Calculated properties

r2SCAN ΔSCF on r2SCAN+rVV10 geometries predicts that a surface Ti atom (bonded to H and 8 Si, and to As of the adsorbate; level with the adsorbate-free surface's top heavy atom) beside reacted AsH3 (split into AsH2 (on Si and Ti) and H (on Si and Ti)) on bare C54-phase TiSi₂(001) (areal coverage of 0.64 per square nanometer) (remark: its lab check passed, but had no case like this; the thin slab distorts; the surface is metastable, as it has a lower form; its calibration, in a metal, may not carry over; other products may be lower) has an EB(Ti 2p3/2) (EF = 0, calibrated to one experimental line) of 453.93 eV. PBEsol ΔSCF on r2SCAN+rVV10 geometries predicts that a surface Ti atom (bonded to 5 N, and to Cl of the adsorbate; level with the adsorbate-free surface's top heavy atom; one of 4 alike) beside intact adsorbed MoCl5 on clean (100) surface of TiN (areal coverage of 0.86 per square nanometer) (remark: its lab check passed, but had no case like this; may be in another magnetic state; its calibration, in a metal, may not carry over) has an EB(Ti 2p3/2) (EF = 0, calibrated to one experimental line) of 454.84 eV.